Computed values

Calculations on AuRhSrBa<sub>3</sub> (No. 25) with PBEsol (remark: doubtful: the cell and its end members may not have kept one structure) yield a mixing energy relative to Sr<sub>4</sub>RhAu and Ba<sub>4</sub>RhAu in the P4/mmm structure of 3.974 meV atom⁻¹.